Computed values

Formula & Symmetry & Functional & ρ [g/cm^3] & Energy relative to competing phases [meV per atom] & Cohesion energy [eV per atom] & Density of states at the Fermi level [per eV per atom] \\
\hline
YSc2Cu6Al3 & C2/m & r2SCAN meta-GGA & 5.69 & 23 & 4.26 & 0.56 \\
Ti$_{2}$HgS$_{4}$ & #10 & r2SCAN meta-GGA & 3.97 & 24 & 4.36 & 0.28 \\